Mg2Zn3Se4Te [R3m], (11-20) surface, 4.1 Å film by PBEsol => theoretical band gap 2.46 eV
Ge₉C [Imm2], (100) facet, thickness t = 5.8 Å by HSE06 => theoretical band gap 0.00 eV
Co₃PdNi₂ [P3m1], (112̄0) facet, thickness t = 6.3 Å by r²SCAN+rVV10 (remark: doubtful: it includes the strain energy of another functional's geometry) => surface formation energy 2.39 J/m^2
SrUO₄ [R3̄m] by HSE06 => theoretical largest E_g near the Fermi energy 3.618 eV, theoretical electronic gap between occupied and empty levels 3.618 eV
α-Cu₃V₂O₈ [P1̄], Co at the vanadium position (Co_{V}), 1 out of 4 by PBEsol+DMFT (remark: doubtful: differences from other cells or methods may come from unequal k-meshes, smearings or other settings) => largest instantaneous d-electron local moment 1.510 Bohr magnetons
Rb₂MnSe₂ [Ibam], Na at the Rb position (Na_{Rb}), 1 out of 12 by r2SCAN (remark: not the ground state) => total spin magnetic moment of the cell 30 Bohr magnetons, largest atomic spin magnetic moment 4.442 Bohr magnetons
MnSi2, (001) film, about 15 Å thick, with Sn for the outermost Si by PBEsol => average nearest-neighbor distance ⟨d_NN⟩ 2.457 Å, thickness d from the bottommost to the topmost atom 14.68 Å, nearest-neighbor distance between a substituted site and the rest of the film 2.917 Å
Ta₂WB₂, (100)-oriented film, film thickness ~12 Å, plane indexed on the ordered lattice, Ti replacing the outermost Ta atoms by r2SCAN => theoretical band gap 0.00 eV
Hf₂VZn [P4/mmm], neutral vanadium on the Zn site, 32-site supercell, all Δμ = 0 relative to the elemental phases by PBEsol (remark: doubtful: the cells may be in different spin or electronic states, so their differences needn't come from the stated change) => formation enthalpy 0.90 eV
ScAgTe2 [P2/m], neutral Te vacancy (site 2 of 2), 32-atom cell by WC => theoretical largest E_g near the Fermi energy 0.431 eV, theoretical electronic gap between occupied and empty levels 0.431 eV
La₄GeTe₃ [Cmmm], S at the Te position (S_{Te}) (site 2 of 2), 1 out of 12 by r2SCAN => substitutional energy -1.01 eV
V₈W₅ [R3̄m], neutral W vacancy (Vac_{W}) (15-fold site), cell size N_atoms = 52 by r2SCAN => near-Fermi-level density of states (DOS, window half-width ≈ 0.4 eV) 0.914 states/eV per atom
YZn₃, (001)-oriented film, thickness ~10 Å, Cd replacing the outermost Zn atoms by PBEsol => electron work function 3.23 eV
Pb₃Sn₃Se₂Te₄ [C2/m] by r2SCAN => formation enthalpy -0.42 eV/atom
WSTe [Amm2] by LDA => theoretical band gap 0.00 eV
Au₂Ag₆Sb [Immm] by HISS => near-Fermi-level density of states (DOS, window half-width ≈ 0.2 eV) 0.204 states/eV per atom